- O-deficient, Mg-doped monoclinic Hf$_{0.5}$Zr$_{0.5}$O$_2$ (P21/c), 6.25% of cation sites holding Mg and 3.12% of O sites empty for charge neutrality, epitaxially strained to the (111) plane of the polar phase at 0% biaxial strain, in its own lowest-energy orientation, single Hf$_{15}$Zr$_{15}$Mg$_2$O$_{62}$ SQS: r²SCAN (remark: not checked against measurements; the monoclinic phase is strongly distorted) relative energy (polar Pca2_1 film = 0) 22.4 meV per formula unit
- Ba-substituted polar orthorhombic Hf$_{0.5}$Zr$_{0.5}$O$_2$ with Ba on 3.12% of cation sites and 1.56% of the O sites vacant to compensate it, epitaxially strained to the (111) plane of the polar phase at -2% biaxial strain, in its own lowest-energy orientation, single Zr$_{16}$Hf$_{15}$BaO$_{63}$ SQS: GGA-PBEsol (remark: not checked against measurements) relative energy (polar Pca2_1 film = 0) 0.0 meV per formula unit
- t-phase ZrO$_2$ (space group P42/nmc), coherent with the (101) plane of the polar phase at -1% biaxial strain, in its own most stable orientation: LDA (remark: the same calculation in r2SCAN+rVV10 missed its lab check) relative energy (polar Pca2_1 film = 0) 10.1 meV per formula unit
- antipolar Pbca-Hf$_{0.5}$Zr$_{0.5}$O$_2$ with 6.25% of the host cations replaced by gadolinium and 1.56% of the oxygen sites left vacant to compensate, epitaxially strained to the (001) plane of the polar phase at +2% biaxial strain, in its own lowest-energy orientation, single Hf$_{15}$Zr$_{15}$Gd$_2$O$_{63}$ SQS: GGA-PBEsol (remark: not checked against measurements) relative energy (polar Pca2_1 film = 0) -18.6 meV per formula unit
- Lu-substituted polar orthorhombic ZrO$_2$ with Lu on 6.25% of cation sites and 1.56% of the O sites vacant to compensate it, epitaxially strained to the (111) plane of the polar phase at 0% biaxial strain, in its own lowest-energy orientation, single Zr$_{30}$Lu$_2$O$_{63}$ SQS: r²SCAN+rVV10 (remark: not checked against measurements) relative energy (polar Pca2_1 film = 0) 0.0 meV per formula unit
- centrosymmetric orthorhombic (Pbcn) HfO$_2$ with Al dopants on 6.25% and Nb dopants on 6.25% of the metal sites, epitaxially strained to the (001) plane of the polar phase at -2% biaxial strain, in its own lowest-energy orientation, single Hf$_{28}$Al$_2$Nb$_2$O$_{64}$ SQS: GGA-PBEsol (remark: not checked against measurements) relative energy (polar Pca2_1 film = 0) -4.9 meV per formula unit
- t-phase Hf$_{0.5}$Zr$_{0.5}$O$_2$ (space group P42/nmc), epitaxially strained to the (011) plane of the polar phase at -2% biaxial strain, in its own lowest-energy orientation, single Hf$_{16}$Zr$_{16}$O$_{64}$ SQS: GGA-PBEsol (remark: the same calculation in r2SCAN+rVV10 missed its lab check) relative energy (polar Pca2_1 film = 0) 35.5 meV per formula unit
- antipolar Pbca-ZrO$_2$ with 6.25% of the host cations replaced by erbium and 1.56% of the oxygen sites left vacant to compensate, epitaxially strained to the (111) plane of the polar phase at 0% biaxial strain, in its own lowest-energy orientation, single Zr$_{30}$Er$_2$O$_{63}$ SQS: r²SCAN+rVV10 (remark: not checked against measurements) relative energy (polar Pca2_1 film = 0) -9.2 meV per formula unit
- Gd-substituted polar orthorhombic HfO$_2$ with Gd on 12.5% of cation sites and 3.12% of the O sites vacant to compensate it, epitaxially strained to the (111) plane of the polar phase at -2% biaxial strain, in its own lowest-energy orientation, single Hf$_{28}$Gd$_4$O$_{62}$ SQS: HSE06 on r²SCAN+rVV10 geometries (remark: not checked against measurements) relative energy (polar Pca2_1 film = 0) -0.4 meV per formula unit
- Nd-substituted polar orthorhombic HfO$_2$ with Nd on 6.25% of cation sites and 1.56% of the O sites vacant to compensate it, epitaxially strained to the (111) plane of the polar phase at -2% biaxial strain, in its own lowest-energy orientation, single Hf$_{30}$Nd$_2$O$_{63}$ SQS: r²SCAN (remark: not checked against measurements) relative energy (polar Pca2_1 film = 0) -0.9 meV per formula unit
- Be-substituted polar orthorhombic Hf$_{0.5}$Zr$_{0.5}$O$_2$ with Be on 3.12% of cation sites and 1.56% of the O sites vacant to compensate it, epitaxially strained to the (111) plane of the polar phase at 0% biaxial strain, in its own lowest-energy orientation, single Zr$_{16}$Hf$_{15}$BeO$_{63}$ SQS: r²SCAN (remark: not checked against measurements) relative energy (polar Pca2_1 film = 0) 0.0 meV per formula unit
- antipolar Pbca-HfO$_2$ with 6.25% of the host cations replaced by erbium and 1.56% of the oxygen sites left vacant to compensate, epitaxially strained to the (001) plane of the polar phase at 0% biaxial strain, in its own lowest-energy orientation, single Hf$_{30}$Er$_2$O$_{63}$ SQS: LDA (remark: not checked against measurements) relative energy (polar Pca2_1 film = 0) -10.8 meV per formula unit
- Ca-substituted polar orthorhombic Hf$_{0.5}$Zr$_{0.5}$O$_2$ with Ca on 6.25% of cation sites and 3.12% of the O sites vacant to compensate it, epitaxially strained to the (111) plane of the polar phase at -2% biaxial strain, in its own lowest-energy orientation, single Hf$_{15}$Zr$_{15}$Ca$_2$O$_{62}$ SQS: HSE06 on r²SCAN+rVV10 geometries (remark: not checked against measurements) relative energy (polar Pca2_1 film = 0) 0.0 meV per formula unit
- orthorhombic antipolar ZrO$_2$ (space group No. 61, Pbca) containing cerium on 12.5% of its cation sites, epitaxially strained to the (111) plane of the polar phase at -2% biaxial strain, in its own lowest-energy orientation, single Zr$_{28}$Ce$_4$O$_{64}$ SQS: r²SCAN (remark: not checked against measurements) relative energy (polar Pca2_1 film = 0) -6.3 meV per formula unit
- O-deficient, Be-doped monoclinic HfO$_2$ (P21/c), 3.12% of cation sites holding Be and 1.56% of O sites empty for charge neutrality, epitaxially strained to the (111) plane of the polar phase at -2% biaxial strain, in its own lowest-energy orientation, single Hf$_{31}$BeO$_{63}$ SQS: HSE06 on r²SCAN+rVV10 geometries (remark: not checked against measurements; the monoclinic phase is strongly distorted) relative energy (polar Pca2_1 film = 0) -42.3 meV per formula unit
- antipolar Pbca-ZrO$_2$ with 6.25% of the host cations replaced by indium and 1.56% of the oxygen sites left vacant to compensate, epitaxially strained to the (111) plane of the polar phase at 0% biaxial strain, in its own lowest-energy orientation, single Zr$_{30}$In$_2$O$_{63}$ SQS: GGA-PBEsol (remark: not checked against measurements) relative energy (polar Pca2_1 film = 0) -8.4 meV per formula unit
- antipolar Pbca-HfO$_2$ with 6.25% of the host cations replaced by lutetium and 1.56% of the oxygen sites left vacant to compensate, epitaxially strained to the (111) plane of the polar phase at -2% biaxial strain, in its own lowest-energy orientation, single Hf$_{30}$Lu$_2$O$_{63}$ SQS: r²SCAN+rVV10 (remark: not checked against measurements) relative energy (polar Pca2_1 film = 0) -17.3 meV per formula unit
- antipolar Pbca-Hf$_{0.5}$Zr$_{0.5}$O$_2$ with 3.12% of the host cations replaced by zinc and 1.56% of the oxygen sites left vacant to compensate, epitaxially strained to the (111) plane of the polar phase at 0% biaxial strain, in its own lowest-energy orientation, single Zr$_{16}$Hf$_{15}$ZnO$_{63}$ SQS: LDA (remark: not checked against measurements) relative energy (polar Pca2_1 film = 0) -10.0 meV per formula unit
- Mg-substituted polar orthorhombic HfO$_2$ with Mg on 6.25% of cation sites and 3.12% of the O sites vacant to compensate it, epitaxially strained to the (111) plane of the polar phase at -2% biaxial strain, in its own lowest-energy orientation, single Hf$_{30}$Mg$_2$O$_{62}$ SQS: GGA-PBEsol (remark: not checked against measurements) relative energy (polar Pca2_1 film = 0) 0.0 meV per formula unit
- La-substituted polar orthorhombic ZrO$_2$ with La on 6.25% of cation sites and 1.56% of the O sites vacant to compensate it, epitaxially strained to the (001) plane of the polar phase at -3% biaxial strain, in its own lowest-energy orientation, single Zr$_{30}$La$_2$O$_{63}$ SQS: r²SCAN+rVV10 (remark: not checked against measurements) relative energy (polar Pca2_1 film = 0) -55.1 meV per formula unit
- charge-compensated Sc-doped tetragonal Hf$_{0.5}$Zr$_{0.5}$O$_2$ (P42/nmc) with Sc on 12.5% of cation sites and vacancies on 3.12% of O sites, epitaxially strained to the (111) plane of the polar phase at +2% biaxial strain, in its own lowest-energy orientation, single Hf$_{14}$Zr$_{14}$Sc$_4$O$_{62}$ SQS: r²SCAN (remark: the same calculation in r2SCAN+rVV10 missed its lab check; the polar phase is strongly distorted; the tetragonal cell is distorted, and is tetragonal only on average) relative energy (polar Pca2_1 film = 0) -12.1 meV per formula unit
- charge-compensated La-doped tetragonal HfO$_2$ (P42/nmc) with La on 6.25% of cation sites and vacancies on 1.56% of O sites, epitaxially strained to the (111) plane of the polar phase at -2% biaxial strain, in its own lowest-energy orientation, single Hf$_{30}$La$_2$O$_{63}$ SQS: GGA-PBEsol (remark: the same calculation in r2SCAN+rVV10 missed its lab check; the tetragonal cell is distorted, and is tetragonal only on average) relative energy (polar Pca2_1 film = 0) 7.7 meV per formula unit
- Mg-substituted polar orthorhombic HfO$_2$ with Mg on 3.12% of cation sites and 1.56% of the O sites vacant to compensate it, epitaxially strained to the (001) plane of the polar phase at +2% biaxial strain, in its own lowest-energy orientation, single Hf$_{31}$MgO$_{63}$ SQS: r²SCAN+rVV10 (remark: not checked against measurements) relative energy (polar Pca2_1 film = 0) -15.5 meV per formula unit
- Sr-substituted polar orthorhombic Hf$_{0.5}$Zr$_{0.5}$O$_2$ with Sr on 3.12% of cation sites and 1.56% of the O sites vacant to compensate it, epitaxially strained to the (001) plane of the polar phase at 0% biaxial strain, in its own lowest-energy orientation, single Zr$_{16}$Hf$_{15}$SrO$_{63}$ SQS: r²SCAN+rVV10 (remark: not checked against measurements) relative energy (polar Pca2_1 film = 0) 0.0 meV per formula unit
- P21/c HfO$_2$ with 6.25% of the cations replaced by La and 6.25% by Ta, epitaxially strained to the (001) plane of the polar phase at 0% biaxial strain, in its own lowest-energy orientation, single Hf$_{28}$La$_2$Ta$_2$O$_{64}$ SQS: r²SCAN (remark: not checked against measurements) relative energy (polar Pca2_1 film = 0) -32.8 meV per formula unit
- charge-compensated Al-doped tetragonal Hf$_{0.5}$Zr$_{0.5}$O$_2$ (P42/nmc) with Al on 12.5% of cation sites and vacancies on 3.12% of O sites, epitaxially strained to the (001) plane of the polar phase at 0% biaxial strain, in its own lowest-energy orientation, single Hf$_{14}$Zr$_{14}$Al$_4$O$_{62}$ SQS: HSE06 on r²SCAN+rVV10 geometries (remark: the same calculation in r2SCAN+rVV10 missed its lab check; a more distorted form of the stress-free polar phase is lower; the tetragonal cell is distorted, and is tetragonal only on average) relative energy (polar Pca2_1 film = 0) -51.4 meV per formula unit
- antipolar Pbca-HfO$_2$ with 6.25% of the host cations replaced by scandium and 1.56% of the oxygen sites left vacant to compensate, epitaxially strained to the (001) plane of the polar phase at -1% biaxial strain, in its own lowest-energy orientation, single Hf$_{30}$Sc$_2$O$_{63}$ SQS: r²SCAN+rVV10 (remark: not checked against measurements) relative energy (polar Pca2_1 film = 0) -21.0 meV per formula unit
- (La, Nb)-codoped t-HfO$_2$ (P42/nmc) with dopants on 6.25% and 6.25% of cation sites, respectively, epitaxially strained to the (001) plane of the polar phase at 0% biaxial strain, in its own lowest-energy orientation, single Hf$_{28}$La$_2$Nb$_2$O$_{64}$ SQS: LDA (remark: the same calculation in r2SCAN+rVV10 missed its lab check; the tetragonal cell is distorted, and is tetragonal only on average) relative energy (polar Pca2_1 film = 0) 38.6 meV per formula unit
- Ga-substituted polar orthorhombic ZrO$_2$ with Ga on 6.25% of cation sites and 1.56% of the O sites vacant to compensate it, epitaxially strained to the (001) plane of the polar phase at +3% biaxial strain, in its own lowest-energy orientation, single Zr$_{30}$Ga$_2$O$_{63}$ SQS: GGA-PBEsol (remark: not checked against measurements; the polar phase is strongly distorted) relative energy (polar Pca2_1 film = 0) -17.0 meV per formula unit
- Ce-substituted ZrO$_2$ with the tetragonal P42/nmc structure and an Ce cation fraction of 6.25%, epitaxially strained to the (001) plane of the polar phase at +2% biaxial strain, in its own lowest-energy orientation, single Zr$_{30}$Ce$_2$O$_{64}$ SQS: HSE06 on r²SCAN+rVV10 geometries (remark: the same calculation in r2SCAN+rVV10 missed its lab check; the tetragonal cell is distorted, and is tetragonal only on average) relative energy (polar Pca2_1 film = 0) -39.2 meV per formula unit
- Ce-substituted HfO$_2$ with the tetragonal P42/nmc structure and an Ce cation fraction of 12.5%, epitaxially strained to the (001) plane of the polar phase at -2% biaxial strain, in its own lowest-energy orientation, single Hf$_{28}$Ce$_4$O$_{64}$ SQS: r²SCAN (remark: the same calculation in r2SCAN+rVV10 missed its lab check; the tetragonal cell is distorted, and is tetragonal only on average) relative energy (polar Pca2_1 film = 0) 37.1 meV per formula unit
- Y-substituted polar orthorhombic HfO$_2$ with Y on 12.5% of cation sites and 3.12% of the O sites vacant to compensate it, epitaxially strained to the (001) plane of the polar phase at -2% biaxial strain, in its own lowest-energy orientation, single Hf$_{28}$Y$_4$O$_{62}$ SQS: r²SCAN+rVV10 (remark: not checked against measurements) relative energy (polar Pca2_1 film = 0) -25.4 meV per formula unit